Calculated properties

1. Mg2SiGePAs3 (space group P1): PET-OMAD-S (machine-learned potential) mixing energy relative to Mg<sub>2</sub>Si<sub>2</sub>PAs<sub>3</sub> and Mg<sub>2</sub>Ge<sub>2</sub>PAs<sub>3</sub> in the C2 structure -0.073 meV atom⁻¹
2. Mg<sub>4</sub>SiGe<sub>3</sub>P<sub>2</sub>As<sub>6</sub> (space group P1): HSE06 mixing energy relative to Mg<sub>2</sub>Si<sub>2</sub>PAs<sub>3</sub> and Mg<sub>2</sub>Ge<sub>2</sub>PAs<sub>3</sub> in the C2 structure 0.579 meV atom⁻¹